Computed values

breakdown of Zn(C₂H₅)₂* into Zn(C₂H₅)* and C₂H₅* on an Rh(111) surface carrying a preadsorbed Cl layer of 6.0 atoms per nm², supercell area of 1.01 nm²
functional: harmonic transition-state theory on r2SCAN+rVV10//rev-vdW-DF2
remark: the same calculation in rev-vdW-DF2 missed its lab check on clean surfaces' barriers; any barrier to entering the layer is left out; the slab's lower magnetic state isn't used; may be too fast, as any rise to the separated fragments isn't counted
log10 of the reaction probability per collision from the gas (300 °C, if the layer doesn't block it): 0.0

CdF₂ bulk in Fm-3m, etch reaction CdF2(s) + HCl(g) → CdFCl(g) + HF(g)
functional: HSE06-D3(BJ)//r2SCAN+rVV10
remark: only r2SCAN+rVV10 has a lab check's verdict
overall reaction energy per atom removed: 2.02 eV

interstitial O₂ molecule in amorphous In-Ga-Zn oxide (In:Ga:Zn = 1:2:1), at a site beside a void where it rests at charge 0 as a triplet O2 molecule, with O bonded to In at 2.59 Å, and O bonded to In at 2.45 Å
functional: HISS
remark: a learned potential made the glass; not checked against measurements, and a related check on crystals missed; one site in one model; includes a lasting rearrangement of the glass
effective correlation energy U: 0.92 eV

α-cristobalite SiO₂(101) surface with 2.4 OSi(CH3)3 and 2.4 OH groups per nm², C atom (in C2H4O; bonded to 3 H and C) of reacted MeCHO (turned into C3H7O (with CH3 from the slab, on Si)), surface concentration Γ = 0.61 nm⁻²
functional: HSE06 ΔSCF on r2SCAN+rVV10 geometries
remark: its lab check passed, but had no case like this; one of several forms of this termination; other products may be lower
core-level C 1s binding energy (from the vacuum level of the adsorbate-free surface, calibrated to one measured line): 289.95 eV

amorphous In-Ga-Zn oxide (In:Ga:Zn = 1:1:2), Zn atom (bonded to 4 O at 1.90 to 2.07 Å), defect-free, quenched sample 6
functional: r2SCAN with semicore states
remark: such values missed their lab check; a learned potential made the glass
quadrupole coupling C_Q of ⁶⁷Zn: 19.4 MHz

the gas-phase dissociation Zn(NiPr2) → Zn + NiPr2
functional: B2GP-PLYP-D3(BJ)//ωB97X-D3(BJ)
remark: not checked against measurements
bond dissociation energy at 0 K: 0.55 eV

Si(100)(2×1)-H, one H atop each dimer atom, etch step Cl2(g) → Cl (on a further Si) + Cl (on the site's own Si and its neighbour Si), with the surface's Si-Si parted (the first reaction of Cl2 near the Si-H end group's bond of (*Si)2(*SiH)SiH), 1.18 nm² supercell
functional: transition-state theory on RPBE//r2SCAN+rVV10
remark: r2SCAN+rVV10 missed its lab check on barriers; another bond may react more easily
log10 of the rate of crossing the barrier in s⁻¹ (from the gas at 1 Torr, per free site, 25 °C): -6.4
log10 of the rate of crossing the barrier in s⁻¹ (from the gas at 1 Torr, per free site, 250 °C): -2.4
log10 of the rate of crossing the barrier in s⁻¹ (from the gas at 1 Torr, per free site, 600 °C): -0.1

Al₂SiO₅ (amorphous), reaction Al-O + HF → Al-F + H-O of one molecule with one Al-O bond, one representative bond, d(Al–O) = 1.75 Å, forming ∠Al–O–Al = 93° and 146°, attacked Al bound to 4 O, leaving O to 3 Al
functional: transition-state theory on r2SCAN+rVV10
remark: not checked against measurements; a learned potential made the glass; other bonds change too; may be several orders of magnitude too high; the search is unsure in glasses with a metal; rough, as the saddle's unstable mode wasn't resolved; a higher saddle may lie on the way; no tunnelling or back reaction
log10 of the rate constant in s⁻¹ (once the molecule is beside the bond, 25 °C): -10.1
log10 of the rate per bond in s⁻¹ (in equilibrium with the gas at 1 bar, 25 °C): -10.1

beta-Si₃N₄ in P6₃/m, Rh dopant on a Si site, M_tot = 0 μ_B at q = +1, M_tot = 1 μ_B at q = 0
functional: r2SCAN
remark: such barriers missed their lab check, and real ones can be far lower
classical capture barrier from the configuration-coordinate curves (hole capture at charge 0): 0.01 eV
Marcus capture barrier (hole capture at charge 0): 0.00 eV

gaseous Ti(GeH3)Cl3, name: trichloro(germyl)titanium
functional: binary-encounter-Bethe (BEB) theory on Hartree-Fock orbitals with an ωB97M-V threshold
remark: not checked against measurements; Hartree-Fock's electronic state may differ from DFT's
peak total electron-impact ionization cross section: 16.2 Å²
electron energy at the peak of the ionization cross section: 70 eV

CH₃CH + O → CH₃C + OH reaction with all species adsorbed on Mo(110)
functional: RPBE//rev-vdW-DF2
remark: not checked against measurements
reaction energy (each species adsorbed separately): 0.26 eV

sulfur-doped P6₃mc GaN with 2.08% substitution on the nitrogen sublattice (9.2×10²⁰ dopant atoms/cm³), periodically doped with neutral impurities, r2SCAN cell parameters from before doping, excluding SOC
functional: LAK on r2SCAN geometries
remark: not checked against measurements
shift of the valence band edge on doping (aligned at the host's cores): -0.032 eV
spectral weight kept by the valence band edge: 98 %
share of the valence band edge on S: 0.9 %
shift of the conduction band edge on doping (aligned at the host's cores): -0.008 eV
spectral weight kept by the conduction band edge: 98 %
share of the conduction band edge on S: 0.7 %

Co impurity at the fcc Cu Σ9 (221)[11̄0] symmetric tilt GB, on Cu sites, solute coverage 5.21 atoms/nm²
functional: PBEsol + Landauer transport
remark: the same calculation in r2SCAN missed its lab check on pure metals' clean boundaries; the solute hardly binds there; the solute's site lies off the boundary plane; what a magnetic solute adds depends strongly on the functional
specific resistance added to the clean boundary's: 0.264 fΩ m²
specific resistance: 0.509 fΩ m²
mean electron reflection probability: 36.7 %
Landauer conductance per area: 0.7213 ×10¹⁵ S/m²

(101̄0)-oriented 180° domain wall in Al₀.₆₃₀Sc₀.₃₇₀N with the wurtzite structure, inversion domain boundary of zigzag IDB* type, one randomly generated alloy arrangement with 216 sites
functional: HSE06 on r2SCAN+rVV10 geometries
remark: not checked against measurements
wall energy: 152 mJ/m²
mean barrier for the wall to move one step, held flat: 308 mJ/m²

a shorted capacitor of wurtzite Ga0.67Sc0.33N (0001) between Pt(111) electrodes, 8 cation planes thick, ordered alloy with zigzag chains of the rarer cation, fcc Pt strained to fit the film, abrupt single-domain model
functional: PBEsol on r2SCAN+rVV10 geometries
remark: the same calculation in r2SCAN+rVV10 missed its lab check; includes any change in the interface's bonding
change in the electron barrier on polarization switching (pointing away from the electrode minus toward it): -0.26 eV

HF adsorbed on hydroxylated monoclinic ZrO2(001), with 7.5 bridging OH per nm², coverage 0.93 per nm², intact
functional: rev-vdW-DF2//r2SCAN+rVV10
remark: not checked against measurements; at best metastable, as a reacted form is lower in r2SCAN+rVV10
adsorption energy (negative if bound): -0.49 eV